DFT-r2SCAN run on WN [Pm-3m], added Pd atom, having taken the site of one W, which it pushed off finished: net Bader charge of palladium = 0.33 e, magnetic moment on the Pd atom = 0.24 μ_B, relaxation volume = 9.6 Å3, shortest Pd-N interatomic distance = 2.09 angstrom
DFT-r2SCAN run on Ta5N6 [#193], Pd_Ta defect, energetically preferred site among the inequivalent ones finished: net Bader charge of palladium = 0.36 e, magnetic moment on the Pd atom = 0 μ_B, relaxation volume = 4.5 Å3, shortest Pd-N interatomic distance = 2.26 angstrom, shortest Pd-Ta interatomic distance = 2.74 angstrom
r²SCAN on r²SCAN+rVV10 geometries run on adsorbate-free Pd(111), surface Pd atom (bonded to 9 Pd, and to C of the adsorbate; 0.1 Å above the adsorbate-free surface's top heavy atom; one of 2 alike) beside intact adsorbed Mo(CO)6, θ = 0.95 nm⁻² (remark: at best metastable, as a reacted form is lower) finished: ground-state Bader charge of Pd = -0.02 e, final-state partial charge on Pd from Bader analysis, including the charge of the core hole = 0.17 e, initial-state Pd 3d5/2 CLS range over like atoms (max − min) = 0.06 eV
DFT-r2SCAN run on tantalum disilicide [#180], vacancy-mediated migration of Pd, substitutional on the Ta site, paired with V_Ta finished: q_Bader(Pd) at the transition state = -0.62 e, m_Pd at the TS = 0 μ_B, saddle-point relaxation volume = 4.2 Å3, nearest palladium-silicon distance at the transition state = 2.51 angstrom, nearest palladium-tantalum distance at the transition state = 2.98 angstrom